When an F atom (bonded to 2 Hf of the surface) of reacted F2 (split into 2 × F (on Hf)) on fluorinated (001) surface of monoclinic HfO2 with a bridging F coverage of 7.6 nm⁻² (coverage = 0.95/nm2) is calculated with r2SCAN ΔSCF on r2SCAN+rVV10 geometries (remark: not checked against measurements; one of several forms of this termination; the surface is metastable, as it has a lower form; other products may be lower), the chemical shift ΔEb of the fluorine 1s binding energy relative to fluorine bonded to fluorine in F2 vapour is -5.59 eV, the initial-state term of ΔEB(F 1s) relative to F bonded to F in gaseous F2 is -2.77 eV and the final-state relaxation contribution to the F 1s chemical shift referenced to F bonded to F in the free F2 molecule is -2.82 eV.